First-principles data

BRb3S3 in P21/c | r2SCAN+rVV10 | electron mass (along b) 2.3 m_e | electron mass (at 3° from a) 3.4 m_e | electron mass (at 3° from the normal to the ab plane) 11 m_e
Ca3In2Sb4 in Pnnm | r2SCAN+rVV10 | electron mass (along c) 0.16 m_e | electron mass (along b) 0.43 m_e | electron mass (along a) 0.67 m_e
O4SmU in R-3m | r2SCAN+U | electron mass (in the ab plane) 10 m_e
BaNb2O3(PO4)2 in R-3m | r2SCAN meta-GGA | electron mass (in the ab plane) 0.73 m_e | electron mass (along c) 21 m_e